DFT results

deposition of rhodium on Rh(111) by thermal ALD cycles of Rh(CF3COCHCOCF3)(CO)2/CH3CH2I/H2, doses: 10 Pa for 2 s then 100 Pa for 10 s then 100 Pa for 10 s, with 5 s purges, hfac: hexafluoroacetylacetonate
functional: a mean-field microkinetic model on rev-vdW-DF2 (worse than guessing on published processes)
remark: this model missed its lab check; the model has no sink for the precursor's carbon, so any that stays limits growth; no sign that the precursor is stable; the precursor may go on decomposing, so the real window may end far lower; the film may be impure; by-products leave only because the model's crowding weakens their binding; near this end, the outcome rests on a by-product's vapour pressure, which is very unsure
upper temperature limit of the ALD window (scanned from 50 to 400 °C): 400 °C

thermal ALD of Ru on Ru(0001) from Ru(C2H5)Cp(CO)2, then O2, doses: 10 Pa for 2 s then 100 Pa for 10 s, with 5 s purges
functional: a mean-field microkinetic model on optB88-vdW//rev-vdW-DF2 (worse than guessing on published processes)
remark: this model missed its lab check; the model has no sink for the precursor's carbon, so any that stays limits growth; no sign that the precursor is stable
upper temperature limit of the ALD window (scanned from 50 to 400 °C): 400 °C